Computed values

r²SCAN+rVV10 run on short-circuited WSi2/o-Hf0.5Zr0.5O2/WSi2 heterostructure (polar Pca2_1 phase, Si-terminated electrodes, all layers (001)-oriented), 8 cation planes thick, ordered alloy, tetragonal WSi2 strained to fit the film, abrupt single-domain model, polarization counted from cubic fluorite, polarized from bottom to top, with one O moved from the film's outermost layer into the electrode at the top interface, one per 53 Å², neutral cell, planes counted from the interface that the polarization points away from (remark: not checked against measurements) finished: ΔE_band relative to E_F at cation plane no. 1 (defective − defect-free) = -0.09 eV, ΔE_band relative to E_F at cation plane no. 2 (defective − defect-free) = -0.17 eV, ΔE_band relative to E_F at cation plane no. 3 (defective − defect-free) = -0.25 eV, ΔE_band relative to E_F at cation plane no. 4 (defective − defect-free) = -0.32 eV, ΔE_band relative to E_F at cation plane no. 5 (defective − defect-free) = -0.38 eV, ΔE_band relative to E_F at cation plane no. 6 (defective − defect-free) = -0.44 eV
r²SCAN+rVV10 run on polar Pca2_1 Hf0.5Zr0.5O2(001) slab between the (110) faces of two molybdenum electrodes shorted together, 8 cation planes thick, ordered alloy, bcc Mo strained to fit the film, abrupt single-domain model, polarization counted from cubic fluorite, polarized from bottom to top, with one O vacancy between cation planes 6 and 7 from the bottom, on a site that is fourfold in the bulk, one per 79 Å², neutral cell, planes counted from the interface that the polarization points away from (remark: not checked against measurements) finished: ΔE_band relative to E_F at cation plane no. 1 (defective − defect-free) = -0.01 eV, ΔE_band relative to E_F at cation plane no. 2 (defective − defect-free) = -0.03 eV, ΔE_band relative to E_F at cation plane no. 3 (defective − defect-free) = -0.04 eV, ΔE_band relative to E_F at cation plane no. 4 (defective − defect-free) = -0.06 eV, ΔE_band relative to E_F at cation plane no. 5 (defective − defect-free) = -0.08 eV, ΔE_band relative to E_F at cation plane no. 6 (defective − defect-free) = -0.03 eV
r²SCAN+rVV10 run on polar Pca2_1 Hf0.5Zr0.5O2(111) slab between the (0001) faces of two ruthenium electrodes shorted together, 6 cation planes thick, ordered alloy, hcp Ru strained to fit the film, abrupt single-domain model, polarization counted from cubic fluorite, polarized from bottom to top, with one O vacancy just under cation plane 3 from the bottom (by its place in the cubic fluorite), on a site that is fourfold in the bulk, one per 45 Å², neutral cell, planes counted from the interface that the polarization points away from (remark: not checked against measurements) finished: ΔE_band relative to E_F at cation plane no. 1 (defective − defect-free) = -0.02 eV, ΔE_band relative to E_F at cation plane no. 2 (defective − defect-free) = -0.02 eV, ΔE_band relative to E_F at cation plane no. 3 (defective − defect-free) = 0.06 eV, ΔE_band relative to E_F at cation plane no. 4 (defective − defect-free) = -0.06 eV, ΔE_band relative to E_F at cation plane no. 5 (defective − defect-free) = -0.02 eV, ΔE_band relative to E_F at cation plane no. 6 (defective − defect-free) = 0.00 eV